{"formula": "Sc2Mo", "sg": "C2/m", "xc": "r²SCAN", "mean Bader charge (Sc) [e]": 0.89, "mean Bader charge (Mo) [e]": -1.79}
{"formula": "Y2RhPd", "sg": "P4/mmm, #123", "xc": "r²SCAN", "interband ε2 (0.5 eV)": 42, "interband ε2 (0.75 eV)": 24, "interband ε2 (1 eV)": 22, "interband ε2 (1.25 eV)": 18, "interband ε2 (1.5 eV)": 13, "interband ε2 (2 eV)": 8.9}
{"formula": "Er6NiI10", "sg": "P-1, #2", "xc": "HSE", "remark": "4f levels left out", "theoretical band gap [eV]": 1.00}
{"formula": "TlCu2RuCl8", "sg": "P-1, #2", "xc": "r²SCAN+U+rVV10", "nearest neighbours (Cu–Cl) [Å]": 2.23, "nearest neighbours (Ru–Cl) [Å]": 2.28, "nearest neighbours (Tl–Cl) [Å]": 3.10}